DFT results

Mo2PtNi (Pmm2), on the lattice of Mo2PtAg by HSE06 -> calculated bandgap energy 0.00 eV
hexagonal BaAgP (P6₃/mmc) by r2SCAN -> incompressibility 56 GPa
monoclinic Zn₈AgAu (P2/m) by HSE06 -> density of states N(E) averaged over approximately E_F ± 0.2 eV 0.233 states/eV per atom
AlScGe2O7 (C2) by PBEsol -> incompressibility 153 GPa
cubic IrPdCuGa (F-43m), -1% biaxial strain parallel to (001) by r2SCAN -> lowest q = 0 optical phonon frequency ν_opt (minus sign if imaginary) 141.5 cm⁻¹
trigonal BaCaZn₂Sn₂ (P-3m1) by r2SCAN (remark: doubtful: it relaxed to a cell whose proportions differ from the given one's by over 8%) -> V/N 27.9 Å^3/atom
trigonal Al₃PAs₂ (P3m1) by PBEsol (remark: without LO-TO splitting) -> top zone-centre optical mode 443 cm⁻¹
tetragonal K₃VO₄ (I-42m), +2% biaxial strain parallel to (001) by r2SCAN -> ΔE vs. the undeformed cell 1.314 meV per atom, average in-plane stress (tensile positive) 0.490 GPa
HfZrTi2As2 (I4mm), at 5 GPa by LDA -> calculated bandgap energy 0.00 eV
orthorhombic RuNO₂F₆ (Cmmm), under an applied pressure of 1.5 GPa by r2SCAN+rVV10 -> largest atomic spin magnetic moment 1.815 μ_B
GaAl6Sb4As3 (R3m) by HSE06 -> calculated minimum vertical band gap 0.952 eV, harmonic mean of the directional hole effective masses 0.229 m0
orthorhombic Ta₂WGe₆ (C222) by HSE06 -> calculated bandgap energy 0.00 eV
monoclinic Hf₂Ta₃VC₄ (C2) by MS-B86bl -> formation energy from the elements -0.68 eV per atom
zinc-blende TiN by r2SCAN -> incompressibility 215 GPa; vs experiment: TiN (rock-salt, Fm-3m): bulk modulus 318 GPa
monoclinic In₂AlGaP₃As (Cm) by r2SCAN -> static ε_r 12.0
FeIn2Si (P63/mmc) by PET-OMat-S (machine-learned potential) (remark: doubtful: it relaxed to a cell whose proportions differ from the given one's by over 8%) -> formation energy from the elements 0.16 eV per atom
tetragonal PbSiP₂ (I-42d) by r2SCAN -> V/N 22.7 Å^3/atom
orthorhombic InS (Pnnm), +1% biaxial strain parallel to (001) by r2SCAN -> static ε_r 13.6
orthorhombic Zn₂Cd₃S₂Te₃ (Imm2) by PBEsol -> calculated bandgap energy 0.51 eV
trigonal Ag₂GaAl₂ (P-3m1) by SevenNet-l3i5 (machine-learned potential) (remark: without LO-TO splitting) -> top zone-centre optical mode 256 cm⁻¹
tetragonal MgScTi (I4mm) by LAK -> formation energy from the elements 0.04 eV per atom
BaWS4 (I41/a) by HSE06 -> theoretical density 4.288 g/cm³, average distance from each atom to its closest neighbor 2.363 Å, lattice constant a 6.504 Å, cell length c 16.45 Å, average of the 8 shortest interatomic distances from the Ba site 3.306 Å
cubic MgCdAl₄O₈ (F-43m) by HSE06 (remark: doubtful: it includes the strain energy of another functional's geometry) -> ΔH_mix relative to CdAl₂O₄ (Fd-3m) and MgAl₂O₄ (Fd-3m) 16.40 meV per atom
cubic Co₄Ti₃Fe (Im-3m) by HSE06 -> density of states N(E) averaged over approximately E_F ± 0.2 eV 0.337 states/eV per atom, DOS spin polarization near E_F 69.22 %, largest atomic spin magnetic moment 3.382 μ_B